{"compound": "non-crystalline Si2N2O with surface densities of 1.7 NH2, 3.4 OH and 3.4 NH per nm², after adsorbing 5.1 HCl per nm²", "system": "1.18 nm² surface cell", "method": "r2SCAN+rVV10", "remark": "a rebuilt layer, which a real surface needn't reach; from a provisional projection; one patch of a glass that a learned potential made; the starting surface has a lower form", "mean H-N ICOHP (added H bonded to 1 N) [eV]": -8.35, "mean H-N bond order ICOBI (added H bonded to 1 N)": 0.78}
{"compound": "AlN(0001) surface precovered with 3/4 ML NH2 and 1/4 ML NH3 atop Al, with 2.0 HF per nm² then adsorbed", "system": "1.00 nm² surface cell", "method": "r2SCAN+rVV10", "remark": "from a provisional projection; the polar slab has an unscreened field", "mean H-N ICOHP (added H bonded to 1 N) [eV]": -8.86, "mean H-N bond order ICOBI (added H bonded to 1 N)": 0.87}